Computed values

Crystal	Space group	Case	Theory	Remark	Result
nickel monoaluminide (NiAl)	Pm-3m, no. 221	vacancy-mediated migration of Bi, starting from an Bi_Ni–V_Ni pair, whose minimum-energy arrangement puts Bi on the Al sublattice	DFT (r2SCAN)	-	Bader charge on Bi in the most stable configuration -0.39 e; local magnetic moment on Bi in the most stable configuration 0 Bohr magnetons; defect relaxation volume in the ground state 15.7 Å3; shortest Bi-Ni distance in the lowest-energy state 2.55 Å; shortest Bi-Al distance in the lowest-energy state 2.81 Å
tantalum nitride (TaN)	P-62m, no. 189	vacancy-mediated migration of Bi, substitutional on the Ta site, paired with V_Ta	DFT (r2SCAN)	-	Bader charge on Bi at the saddle point 0.85 e; μ(Bi) at the transition state 0 Bohr magnetons; relaxation volume at the saddle point 8.1 Å3; shortest Bi-N interatomic distance at the saddle point 2.29 Å
Cu	Fm-3m	cleavage through a sheet of Bi on Cu sites in the (111) plane, 9.04 Bi per nm² or 1 per 2 primitive cells of the plane, neutral cell, cut between atomic planes 2.06 Å apart, with Bi in the crystal before cleaving	DFT (r2SCAN)	the guests by themselves already part the crystal	QTAIM atomic charge q(Bi) 0.13 e; nearest-neighbor Bi-Bi distance 2.527 Å; expansion perpendicular to the sheet 1.86 Å
additional bismuth atom in the amorphous La2O3 matrix	-	charge state q = +3, lowest-energy site per supercell, averaged over supercells	DFT (r2SCAN)	a learned potential made the glass	electrons lost by Bi according to Bader charge analysis 1.73 e; net magnetic moment (spin) 0.0 Bohr magnetons
Bi_Ru in a-Ru72B28	-	arithmetic mean over sites	DFT (r2SCAN)	a learned potential made the glass	electrons lost by Bi according to Bader charge analysis 0.51 e; volume enclosed by the zero-flux surfaces around Bi 17.3 Å3; Bi magnetic moment 0 Bohr magnetons; nearest-neighbour distance from Bi 2.59 Å